InGeTe₂ (P4/mmm)
functional: PET-MAD-S 1.6 (machine-learned potential)
energy relative to the R-3m order: 3.411 meV/atom

intermetallic TiAg (P4/mmm)
functional: PET-OMat-S (machine-learned potential)
energy relative to the R-3m order: -48.80 meV/atom

La₂AsBi (Fd-3m)
functional: GGA-PBEsol
energy relative to the R-3m order: 0.788 meV/atom

Sr2BiI (P4/mmm), P2/m order with 67% unlike pairs
functional: r²SCAN
energy relative to the R-3m order: 59.62 meV/atom

PdAu (Fd-3m)
functional: SCAN
remark: doubtful: it includes the strain energy of another functional's geometry
energy relative to the R-3m order: -1.559 meV/atom

CaGeTe₂ (P4/mmm)
functional: HSE06
energy relative to the R-3m order: -15.27 meV/atom

La₂SbSe (P4/mmm)
functional: RPA@r2SCAN
remark: doubtful: it includes the strain energy of another functional's geometry
energy relative to the R-3m order: 13.08 meV/atom

zirconium tantalum selenide Zr₃TaSe₈ (P2/m)
functional: r2SCAN+rVV10
remark: doubtful
energy relative to the R-3m order: 3.617 meV/atom